Simulation summary

P6_3/mmc C(0001) on top of P6_3mc PbI2(0001) [4H polytype] by r2SCAN+rVV10 with HSE06 band edges (remark: this method failed a lab check: a barrier's change between two metals on one substrate) → E_c − E_F at the interface 0.31 eV
Ba2HfO4 (I4/mmm), niobium replacing hafnium by r2SCAN with HSE06 band edges → (+1/0) donor level above the valence band 3.98 eV, (+1/0) donor level below the conduction band 0.87 eV, (0/-1) acceptor level below the conduction band 0.34 eV
ZnAl4As4Se (R3m) by HSE06 with spin–orbit coupling → Seebeck coefficient S (undoped, DOS scattering, 900 K) -548 μV/K
Mg2InIrO6 (R3) by r²SCAN → Curie–Weiss θ -4.8 K
GeNiPt6 (Fmmm) by r2SCAN with spin–orbit coupling → Ni orbital magnetic moment (spin quantization axis along c) 0.014 Bohr magnetons, μ_orb of Ni (spins ∥ b) 0.010 Bohr magnetons
Pb(111) on LaOBr(001) (matlockite structure) by r2SCAN+rVV10 → interfacial distance 3.58 Å
amorphous Sc0.8Y0.2O1.5 on Si by r²SCAN (remark: a learned potential made the glass; this method failed its lab check) → density ρ of the insulating film 3.964 g/cm³, ε_∞ of the gate dielectric 4.059
AlCrRu2 (P4/mmm) by r2SCAN with spin–orbit coupling → Ru orbital magnetic moment (spin quantization axis along c) 0.026 Bohr magnetons, Cr orbital magnetic moment (spin quantization axis along c) 0.016 Bohr magnetons, orbital moment of Ru for a-axis magnetisation 0.019 Bohr magnetons, orbital moment of Cr for a-axis magnetisation 0.003 Bohr magnetons